DFT results

Q: What does r2SCAN+rVV10//rev-vdW-DF2 give for RuCl4 adsorbed on Ru(0001) already carrying 15.7 Zn adatoms per square nanometre (cell cross-section 1.02 nm^2) (remark: the same calculation in rev-vdW-DF2 missed its lab check on clean surfaces; it may split as it lands; may be bound too weakly, as this method favours another spin)?
A: The change in adsorption energy from the clean surface (positive if weaker) is 2.32 eV.

Q: What does r2SCAN+rVV10//rev-vdW-DF2 give for Mo(CH2CHCH2)Cp(CO)2 adsorbed on Mo(110) precovered with 11.4 O per nm² (1.75 nm² cell) (remark: the same calculation in rev-vdW-DF2 missed its lab check on clean surfaces; the layer rearranges into a higher form than its reference, and a lower one may exist; it may split as it lands; the layer has a lower arrangement that the search missed)?
A: The change in adsorption energy from the clean surface (positive if weaker) is 3.63 eV.